Ni3Te4 [R-3m]
functional: DFT (PBEsol)
Debye temperature ΘD from the average sound velocity: 208.2 K

monoclinic C₃H₂F₆O₄S₂ [P2₁], at 2 GPa
functional: rVV10
remark: doubtful
electron effective mass: 3.44 m_e